Simulation summary

diamond (carbon), fluorine in an interstitial position (F_{i}), in the lowest-energy configuration along its migration path by HSE06 (remark: depends on the cell's size; a rival form or path lies close; the same calculation in r2SCAN missed its lab check) → lowest principal value of the force dipole tensor at defect charge q = -1, Fermi level at the top of the valence band (positive when it dilates the crystal) 10.1 eV, middle eigenvalue of the elastic dipole tensor, charge state -1, EF at the valence band maximum (positive for lattice expansion) 27.7 eV, highest elastic dipole principal value for the defect with charge -1, Fermi level at the top of the valence band (expansion positive) 74.9 eV
the reaction Si3H8* → SiH3SiH2* + SiH3* on Si-terminated tetragonal WSi2(112) by harmonic transition-state theory on RPBE//rev-vdW-DF2 → log10 of the reverse reaction rate per site in s⁻¹ at unit coverages and 300 °C -6.7, common logarithm of the reaction probability per molecule striking the surface from the gas at 300 °C -13.5
CH3C(O)NCH* + O* -> CH3C(O)NC* + OH* on Ru (0001) by rev-vdW-DF2 → dTS(C-H), breaking bond 1.50 Å, transition-state H–O distance for the bond being formed 1.32 Å, magnitude of the imaginary frequency at the transition state in the rigid-slab approximation 1587 1/cm, net Bader charge of the adsorbate at the transition state -1.42 e, ZPE(TS) − ZPE(reactant state) -0.20 eV
Ta(110) with 25% of its top-layer atoms replaced by Ru by r²SCAN+rVV10 (remark: the added element's arrangement is assumed) → work function φ 4.68 eV
amorphous InGaZnO4 of low density (5.53 g/cm³), Zn atom (bonded to 5 O; 3.50 Å from the defect) at an O vacancy holding one H (charge +1; as H on metal; the missing O was bonded to 2 In, 1 Ga and 1 Zn; nearest metals Ga at 1.8 Å, In at 2.2 Å, In at 2.6 Å, Zn at 3.6 Å and Zn at 3.7 Å) by r2SCAN (remark: not checked against measurements; a learned potential made the glass; includes a lasting rearrangement of the glass; without the cell's charged background, about 0.2 eV higher per unit of positive charge; with the core hole its sign may differ) → initial-state Zn 1s core-level binding energy shift relative to the Zn average in the defect-free film -0.84 eV, initial-state contribution to the Zn 1s binding energy shift, referenced to the same atom with no defect present -0.30 eV
GaAl7N8 (Cm, No. 8), arsenic replacing gallium (As_{Ga}), ordered alloy by HSE06 → As–N nearest-neighbour bond length for charge +2 1.81 Å, distance of the As atom from the lattice site, charge +2 0.01 Å, As–N nearest-neighbour bond length for charge 0 1.91 Å, distance of the As atom from the lattice site, charge 0 0.00 Å, As–N nearest-neighbour bond length for charge -2 1.98 Å, distance of the As atom from the lattice site, charge -2 0.51 Å
organosilicate glass (SiCOH) with 25% of its bridges as Si-CH2-Si (Si32C16O48H32 model), one NH3 molecule, at the saddle point for passage through one cell's bottleneck, whose centre lies 0.84 Å from the closest atom of the undistorted glass network, closest approach 1.97 Å between H and H by r²SCAN+rVV10 (remark: the glass is a bond-switching model; what the saddle joins is unconfirmed; a lower path may be missing; the top is approximate, as no saddle converged) → maximum guest harmonic frequency in the frozen-host approximation 3570 1/cm, rigid-host harmonic frequency ω of guest mode 2 (in descending order of frequency) 3570 1/cm, 3rd highest harmonic vibrational wavenumber of the guest in the rigid glass 3450 1/cm, rigid-host harmonic frequency ω of guest mode 4 (in descending order of frequency) 1660 1/cm, rigid-host harmonic frequency ω of guest mode 5 (in descending order of frequency) 1650 1/cm, rigid-host harmonic frequency ω of guest mode 6 (in descending order of frequency) 1120 1/cm
gaseous C2HF, name: fluoroacetylene by ωB97M-V//ωB97X-D3(BJ) (remark: the ion is at best metastable) → adiabatic electron affinity (AEA) -0.27 eV
clean Si0.25Ge0.75(001)-(2×1), coherently strained to the Si lattice constant (−3.0%), reaction Si2H6(g) → Si2H5* + H* (dissociative adsorption) at the two atoms of one dimer (bare Si and bare Si), lateral cell area of 2.36 nm² by HSE06-D3(BJ)//r²SCAN+rVV10 (remark: not checked against measurements; one random arrangement of the alloy) → precursor-state adsorption energy before reaction (negative = bound) -0.84 eV, reaction energy with the separated reactants as the zero of energy, to the product -2.64 eV
gas-phase dissociative ionization e⁻ + V(NMe2)3 → V(NMe2)2 + NMe2⁺ + 2 e⁻ by PBE0-D3(BJ)//ωB97X-D3(BJ) (remark: not checked against measurements; a ground state's spin is unsure; the ion is taken intact, though it has a lower isomer) → 0 K thermochemical limit for the reaction 11.66 eV
reaction Rh(CH2CHCHCH2)(Cp)* + O* → Rh(Cp)* + CH2CHCHCH2O* on Rh(111) by harmonic transition-state theory on r²SCAN+rVV10//rev-vdW-DF2 (remark: the same calculation in rev-vdW-DF2 missed its lab check on barriers; DFT didn't follow the whole path; the slab's lower magnetic state isn't used) → base-10 logarithm of the per-site forward rate constant in s⁻¹ at 200 °C and unit coverages -10.9, base-10 logarithm of the per-site forward rate constant in s⁻¹ at 300 °C and unit coverages -6.9, base-10 logarithm of the per-site forward rate constant in s⁻¹ at 400 °C and unit coverages -4.0, log10 of the reverse reaction rate per site in s⁻¹ at unit coverages and 300 °C -5.9
amorphous 1:2:1 indium-gallium-zinc oxide, O atom (bonded to 2 In, 1 Ga and 1 Zn; 3.50 Å from the defect) at an O vacancy holding one H (charge +1; as H on metal; the missing O was bonded to 2 In and 1 Ga; nearest metals In at 2.0 Å, In at 2.1 Å, Ga at 3.0 Å, In at 3.3 Å and Zn at 3.3 Å) by r2SCAN (remark: such values missed their lab check; a learned potential made the glass) → ¹⁷O quadrupolar coupling constant C_Q -2.08 MHz, electric field gradient asymmetry parameter 0.72
gas-phase dissociative ionization e⁻ + AlH(NEtMe) → AlH + NEtMe⁺ (rearranged) + 2 e⁻ by PBE0-D3(BJ)//ωB97X-D3(BJ) (remark: not checked against measurements) → 0 K thermochemical limit for the reaction 7.77 eV
SiO2 (amorphous, surface OH: 4.1 nm⁻²), band of the bend of CH bonded to two C and Hf (the 5th highest in wavenumber of 6 such; 2 modes per cell) at the reacting site after the step O-H* + O-Hf(C5H5)(NMe2)2* → (O)2Hf(C5H5)(NMe2)* + HNMe2 (earlier: HfCp(NMe2)3 binds at O-H and loses NMe2 as HNMe2), A_cell = 1.5 nm² by PBEsol (remark: not checked against measurements; one small patch, and a learned potential made the glass; the product may have lower forms) → integrated IR absorption intensity per cell, polarised along the surface normal 0.8 km/mol
polar Pca2_1 Hf0.5Zr0.5O2(111) slab between the (0001) faces of two ruthenium electrodes shorted together, 6 cation planes thick, ordered alloy, hcp Ru strained to fit the film, abrupt single-domain model, polarization counted from cubic fluorite, polarized from bottom to top, with one O vacancy just under cation plane 2 from the bottom (by its place in the cubic fluorite), on a site that is fourfold in the bulk, one per 45 Å², neutral cell by r²SCAN+rVV10 (remark: not checked against measurements) → relaxed d_min(vac–Zr) 2.29 Å, relaxed d_min(vac–O) 2.22 Å, relaxed d_min(vac–Hf) 2.23 Å
Cl-Si(100)(2×1) with one Si-Cl bond on each dimer atom, one impact of a neutral 25 eV Ar atom, incident along the normal, aimed at a point 0.1 Å from the middle of the widest gap between the top atoms, on a line that passes 1.90 Å from Si 1.2 Å below the top and 0.15 Å from Si 2.5 Å below the top, slab at 0 K, at the moment of the greatest force on the projectile by r2SCAN (remark: not checked against measurements; one trajectory, not a mean) → system potential energy measured from that of the unperturbed target and the free projectile 13.81 eV
bare W(110) surface, N atom (in C2H6N; bonded to 2 C, and to 2 W of the surface) of the adsorbed product of the step Ti(NMe2)4 → Ti(NMe2)3* + NMe2*, at a coverage of 0.88/nm² by RPBE ΔSCF on r²SCAN+rVV10 geometries (remark: not checked against measurements; the product may have lower forms) → N 1s core-level shift (CLS) from N bonded to 2 C and one Ti in an isolated TDMAT molecule, referred to the vacuum level by adding the adsorbate-free slab's work function 0.60 eV
polar orthorhombic (Pca21) Hf0.5Zr0.5O2 with V on 12.5% of the cation sites and N on 6.25% of the anion sites, fully relaxed, single Hf14Zr14V4O60N4 SQS by HSE06 (remark: the polar phase is strongly distorted) → direction-averaged clamped-strain static permittivity 27.7, εa at fixed strain (static, long axis) 20.5, b-axis static k value at fixed strain 30.2, static dielectric constant parallel to the polarization axis c at constant strain 32.5
Zn+Zr co-substituted GaN in the zinc blende structure (cation site fractions: Zn 4.17%, Zr 4.17%), fully relaxed, single Ga44Zn2Zr2N48 SQS by LDA (remark: not checked against measurements) → energy difference from the wurtzite phase, E − E_wurtzite 22.0 meV per formula unit
amorphous hydrogenated silicon carbonitride (a-SiCN:H) containing 39 at.% hydrogen (Si36N22C28H54 model), reaction Si-N + HBr → Si-Br + H-N of one molecule with one Si-N bond, one bond selected for low product energy, r = 1.79 Å, CN(attacked Si) = 4 N, CN(leaving N) = 3 Si, angles to the bond at the leaving atom 112° and 127° by PBE0-D3(BJ) on r²SCAN+rVV10 geometries (remark: the glass is a bond-switching model) → calculated HOMO–LUMO gap at Γ of the initial molecule-free cell 5.46 eV, calculated band gap Eg of the simulation cell (Γ point, pre-reactive complex) 5.46 eV, calculated band gap Eg at Γ for the transition structure 5.27 eV, calculated zone-centre energy gap of the cell at the product geometry 5.48 eV
one extra Ge atom in 7% F fluorosilicate glass (SiOF), q = +1, EF = Eg/2 above the VBM, average of the lowest-energy sites of all cells by DD-PBE0 on r²SCAN geometries (remark: not checked against measurements; the glass is a bond-switching model) → incorporation energy relative to an isolated Ge atom -1.23 eV
In3Te4 (R-3m, No. 166), cell and coordinates from the r²SCAN meta-GGA by HSE06 + Boltzmann transport with a constant relaxation time (remark: the same calculation in r2SCAN missed its lab check on Hall coefficients for a constant mean free path; without dispersion, so weakly bound layers or chains may lie too far apart; so anisotropic that a polycrystal's value can lie far from the mean) → ordinary low-field Hall coefficient RH for B ∥ a at 295 K (negative for electrons) -22.1 ×10⁻¹⁰ m³/C, ordinary Hall coefficient R0 in the low-field limit (T = 295 K, H ∥ c, negative for electrons) -13.6 ×10⁻¹⁰ m³/C, ordinary Hall coefficient R0 in the weak-field limit at 295 K, averaged over directions (negative for electron-like carriers) -19.3 ×10⁻¹⁰ m³/C
amorphous In-Ga-Zn oxide (In:Ga:Zn = 1:3:2), Ga atom (bonded to 4 O; 3.63 Å from the defect) at an O vacancy holding two H (charge 0; as two H on metals; the missing O was bonded to 1 Ga and 3 Zn; nearest metals Ga at 1.8 Å, Zn at 2.0 Å, Zn at 2.2 Å, Zn at 2.2 Å and Ga at 3.0 Å) by r2SCAN (remark: such values missed their lab check; a learned potential made the glass) → gallium-71 quadrupolar coupling C_Q -18.8 MHz, electric field gradient asymmetry parameter 0.86
ZnF2(110) surface, reaction Zn(CH3)2* → Zn vacancy + Zn(CH3)2(g) at a top Zn atom (originally bonded to 5 F), A = 1.65 nm² per surface cell by ωB97M-V//r²SCAN+rVV10 (remark: not checked against measurements; a state may be metastable) → desorption energy of the volatile etch product 0.63 eV